Simulation summary

* CuMg2InS4 (space group Pmn21): r2SCAN electronic dielectric permittivity ε_el (r2SCAN meta-GGA) 5.34
* Ba3CdTa2O9 (barium cadmium tantalate) (space group P-3m1): r2SCAN electronic dielectric permittivity ε_el (r2SCAN meta-GGA) 4.38
* Li2Ta4O11 (space group R-3c): r2SCAN electronic dielectric permittivity ε_el (r2SCAN meta-GGA) 4.69
* Ag2CdSiS4 (space group Pmn21): r2SCAN electronic dielectric permittivity ε_el (r2SCAN meta-GGA) 5.81
* Mg4Te3S (space group P-43m): r2SCAN electronic dielectric permittivity ε_el (r2SCAN meta-GGA) 4.76
* SrAs2S4 (space group P1): r2SCAN electronic dielectric permittivity ε_el (r2SCAN meta-GGA) 6.07
* Pb2IClF2 (space group P4/nmm): r2SCAN electronic dielectric permittivity ε_el (r2SCAN meta-GGA) 4.94
* CuIn3P2Te2 (space group P-4m2): r2SCAN electronic dielectric permittivity ε_el (r2SCAN meta-GGA) 11.63
* BaCaMgBi2 (space group Cmc21): r2SCAN electronic dielectric permittivity ε_el (r2SCAN meta-GGA) 10.74
* CsTlCaO3 (space group C2/c): r2SCAN electronic dielectric permittivity ε_el (r2SCAN meta-GGA) 4.02
* wolframite-type scandium orthotantalate: r2SCAN electronic dielectric permittivity ε_el (r2SCAN meta-GGA) 4.66
* chalcopyrite CuGaS2 (space group I-42d): r2SCAN electronic dielectric permittivity ε_el (r2SCAN meta-GGA) 7.39; vs lab value: electronic permittivity = 6.15 (298 K)